DFT results

Within r²SCAN, Lu4Zr3O12 (space group No. 2) is found to have a volume of 13 Å³/atom.

The (21-30) surface of Ba3Ca3Sb2N2 (space group No. 194) was studied in r2SCAN+rVV10 (remark: perhaps lowered by a distortion), where its surface energy equals 0.9 J/m2.

Within r²SCAN, the (310) surface of BaCeO3 (space group Pm-3m) (remark: perhaps lowered by a distortion) is found to have a surface energy of 0.8 J/m2.

Within Meep, on r2SCAN, Sc4HfN4 (space group No. 166) is found to have a wire-grid extinction ratio at 248 nm of 30.3 dB and a wire-grid transmittance at 248 nm of 46 %.

ordered GeTe0.8Se0.2 (space group No. 139) was studied in r2SCAN+rVV10, where its shear modulus equals 45 GPa and its Young's modulus equals 106 GPa.

Within r²SCAN, FeCoB2 (space group No. 11) is found to have a volume of 8 Å³/atom.

Within r²SCAN, PrPd2O4 (space group No. 88) (remark: 4f moments left out; the magnetic order is undecided) is found to have a net magnetic moment of 0.0 μB/atom.

P4S3 (space group No. 62) was studied in HSE, where its calculated least direct gap equals 3.07 eV.